{"formula": "HfO2", "case": "oxygen recoil atom, monoclinic (baddeleyite), β = 99° with a < b < c, 4-coordinated by Hf, N = 192, T = 0 K, recoil roughly 3° off a bond, away from that neighbour, 43° from the direction to a bonded neighbour, 129° from the c axis, 0.9 Å miss distance from the O atom 3.7 Å ahead, one trajectory, recoil energy 35.7 eV", "xc": "HSE06 on r2SCAN geometries", "remark": "not checked against measurements", "excess potential energy ΔE_pot over the pristine lattice at the trajectory's highest-energy snapshot [eV]": 25.80}
{"formula": "Si2N2O", "case": "nitrogen recoil atom, sinoite-type, a > b > c, coordinated by 3 Si, 200-atom cell, T = 0 K, initial velocity along [-0.82 0.89 1], 38° from a bond vector toward a neighbor, aimed to miss the O atom 2.5 Å ahead by 1.0 Å, one run at a recoil energy of 20.6 eV", "xc": "r2SCAN molecular dynamics", "potential energy relative to the perfect crystal at 2.67 fs [eV]": 3.53, "potential energy relative to the perfect crystal at 4.02 fs [eV]": 7.00, "potential energy relative to the perfect crystal at 5.46 fs [eV]": 8.83, "potential energy relative to the perfect crystal at 7.96 fs [eV]": 7.81, "potential energy relative to the perfect crystal at 11.8 fs [eV]": 9.96, "potential energy relative to the perfect crystal at 17.15 fs [eV]": 13.19}
{"formula": "WS2", "case": "tungsten recoil atom, 2H stacking, CN = 6 (S), 150-atom cell, 0 K, cell parameters from r2SCAN+rVV10, launched about 3° from a bond line but away from the bonded atom, 42° off the nearest bond, 47° to c, miss distance 1.3 Å from the S atom 3.8 Å in front, one MD trajectory, 20.6 eV PKA", "xc": "r2SCAN molecular dynamics", "potential energy relative to the perfect crystal at 10.18 fs [eV]": 2.72, "potential energy relative to the perfect crystal at 12.79 fs [eV]": 3.87, "potential energy relative to the perfect crystal at 18.38 fs [eV]": 5.71, "potential energy relative to the perfect crystal at 27.92 fs [eV]": 6.94, "potential energy relative to the perfect crystal at 44.32 fs [eV]": 10.38, "potential energy relative to the perfect crystal at 61.82 fs [eV]": 12.81}
{"formula": "hexagonal GaN", "sg": "P63mc", "case": "nitrogen recoil atom, wurtzite (B4), 4-fold coordinated by Ga, 192-atom box at 0 K, initial momentum tilted about 3° from [11-20] and 38° from the bond vector toward a neighbor, with the N atom 3.2 Å ahead lying 0.2 Å off the recoil axis, one simulation with 15.7 eV transferred to the struck atom", "xc": "DFT (r2SCAN)", "remark": "not checked against measurements", "excess potential energy ΔE_pot over the pristine lattice at the trajectory's highest-energy snapshot [eV]": 13.15}
{"formula": "InGaZnO4", "case": "oxygen recoil atom, layered structure with Ga/Zn ordering, lattice parameters b < a < c, bonded to 1 Ga and 3 In, 182-atom cell, 0 K, knock-on direction roughly 3° off [001], 56° away from the nearest bond direction, path passing 1.7 Å from the O atom 4.5 Å ahead, one trajectory after a 15.7 eV recoil", "xc": "DFT (r2SCAN)", "remark": "not checked against measurements; may be off, as a trajectory didn't conserve energy well", "excess potential energy ΔE_pot over the pristine lattice at the trajectory's highest-energy snapshot [eV]": 11.78}
{"formula": "MoS2", "case": "molybdenum recoil atom, 2H polytype (6 S neighbours), 150-atom box at 0 K on the r2SCAN+rVV10 lattice, knock-on velocity parallel to [1 -0.71 -0.29 -0.73], 24° from head-on at a bonded neighbour, clearing the S atom 2.2 Å ahead by 1.0 Å, single 20.6 eV knock-on run", "xc": "r2SCAN molecular dynamics", "potential energy relative to the perfect crystal at 6.56 fs [eV]": 2.32, "potential energy relative to the perfect crystal at 10.36 fs [eV]": 5.18, "potential energy relative to the perfect crystal at 14.65 fs [eV]": 7.52, "potential energy relative to the perfect crystal at 21.36 fs [eV]": 7.19, "potential energy relative to the perfect crystal at 30.19 fs [eV]": 8.39, "potential energy relative to the perfect crystal at 45.55 fs [eV]": 12.08}
{"formula": "WSe2", "case": "recoiling W atom, 2H polytype, bonded to 6 Se, 150-atom cell at 0 K, at r2SCAN+rVV10's lattice, kicked along [-0.32 1 -0.68 -0.47], 16° from pointing at a bonded neighbour, on a line that passes 0.7 Å from the Se atom 2.4 Å ahead, one trajectory after a recoil of 29.7 eV", "xc": "PBEsol on r2SCAN geometries", "remark": "not checked against measurements", "excess potential energy ΔE_pot over the pristine lattice at the trajectory's highest-energy snapshot [eV]": 21.45}
{"formula": "Sb2Te3", "case": "tellurium recoil atom, Bi2Te3-type, 3 Sb nearest neighbours, 140 atoms, 0 K, lattice fixed at r2SCAN+rVV10, PKA launched about 3° off [000-1], 121° away from a bonded neighbour, passing 2.2 Å from the Sb atom lying 4.8 Å ahead, one run with an 10.9 eV PKA", "xc": "RPBE on r2SCAN geometries", "remark": "not checked against measurements", "excess potential energy ΔE_pot over the pristine lattice at the trajectory's highest-energy snapshot [eV]": 8.67}
{"formula": "InGaAs2", "case": "indium recoil atom, CuAu-ordered zinc blende, PKA bonded to 4 As, 144-atom supercell, 0 K, recoil ≈3° off [100], 56° from the nearest bond direction, impact parameter 1.9 Å to the As atom 4.5 Å ahead, single trajectory at E_PKA = 18.8 eV", "xc": "r2SCAN molecular dynamics", "potential energy relative to the perfect crystal at 74.69 fs [eV]": 8.96, "potential energy relative to the perfect crystal at 113.37 fs [eV]": 10.57, "potential energy relative to the perfect crystal at 165.99 fs [eV]": 12.75, "potential energy relative to the perfect crystal at 249.26 fs [eV]": 13.87, "potential energy relative to the perfect crystal at 376.76 fs [eV]": 11.09, "potential energy relative to the perfect crystal at 556.76 fs [eV]": 10.12}
{"formula": "cubic GaSb", "sg": "F-43m", "case": "gallium recoil atom, single 13.1 eV recoil event, 4 Sb nearest neighbours, 144-atom supercell at 0 K, initial velocity ~3° from [100] and 53° from the vector to one of those neighbours, aimed to miss the Sb atom 4.7 Å ahead by 2.0 Å", "xc": "r2SCAN molecular dynamics", "potential energy relative to the perfect crystal at 655.84 fs [eV]": 8.53, "potential energy relative to the perfect crystal at 978.34 fs [eV]": 7.23, "potential energy relative to the perfect crystal at 1465.84 fs [eV]": 4.46}
{"formula": "BN", "sg": "F-43m", "case": "recoiling B atom, bonded to 4 N, 184-atom cell at 0 K, kicked along [1 1 0.17], 28° from pointing at a bonded neighbour, on a line that passes 0.3 Å from the B atom 2.5 Å ahead, one trajectory after a recoil of 51.4 eV", "xc": "r2SCAN molecular dynamics", "potential energy relative to the perfect crystal at 2.23 fs [eV]": 9.70, "potential energy relative to the perfect crystal at 3 fs [eV]": 16.03, "potential energy relative to the perfect crystal at 4.7 fs [eV]": 15.71, "potential energy relative to the perfect crystal at 6.7 fs [eV]": 20.72, "potential energy relative to the perfect crystal at 10.33 fs [eV]": 24.36, "potential energy relative to the perfect crystal at 15.02 fs [eV]": 29.23}